Computed values

According to B2GP-PLYP-D3(BJ)//ωB97X-D3(BJ), gaseous GaMe(PH3) (name: methyl(phosphine)gallium) (remark: not checked against measurements) has a vertical ionisation energy (VIE) of 7.32 eV and an IE_ad of 6.87 eV.
At the CCSD(T)//ωB97X-D3(BJ) level, gaseous SiH3(nPr) (name: propylsilane) (remark: not checked against measurements) shows a vertical ionisation energy (VIE) of 10.79 eV and an IE_ad of 9.75 eV.
According to PBE0-D3(BJ)//ωB97X-D3(BJ), gaseous COBr (name: bromooxocarbon) (remark: not checked against measurements) has a vertical ionisation energy (VIE) of 10.30 eV, a vertical electron affinity (VEA) of 2.09 eV, an adiabatic electron affinity (anion is a weakly bound complex of fragments) of 3.20 eV and a VDE of the anion (dissociated into weakly bound fragments) of 3.39 eV.
At the PBE0-D3(BJ)//ωB97X-D3(BJ) level, gaseous AlMe(iBu) (name: isobutyl(methyl)aluminium) (remark: not checked against measurements) shows a vertical ionisation energy (VIE) of 6.77 eV, a vertical electron affinity (VEA) of 0.50 eV, an AEA of 0.85 eV and a negative-ion vertical detachment energy of 1.11 eV.
According to PBE0-D3(BJ)//ωB97X-D3(BJ), gaseous GeCl2(OH) (name: dichloro(hydroxo)germanium) (remark: not checked against measurements) has a vertical ionisation energy (VIE) of 9.44 eV, an IE_ad of 8.28 eV, a vertical electron affinity (VEA) of 2.39 eV, an AEA of 3.41 eV and a negative-ion vertical detachment energy of 4.23 eV.
According to PBE0-D3(BJ)//ωB97X-D3(BJ), gaseous BH(PH3) (name: hydrido(phosphine)boron) (remark: not checked against measurements) has a vertical ionisation energy (VIE) of 7.43 eV, an IE_ad of 7.15 eV, a vertical electron affinity (VEA) of 0.02 eV, an AEA of 0.37 eV and a negative-ion vertical detachment energy of 0.57 eV.
According to CCSD(T)//ωB97X-D3(BJ), gaseous SiOF (name: fluorooxosilicon) (remark: not checked against measurements; spin-contaminated) has a vertical ionisation energy (VIE) of 10.90 eV.
According to r2SCAN-D4//ωB97X-D3(BJ), gaseous FeCpH(CO) (name: carbonyl(cyclopentadienyl)hydridoiron) (remark: not checked against measurements; an electronic state is unsure) has a vertical ionisation energy (VIE) of 7.86 eV.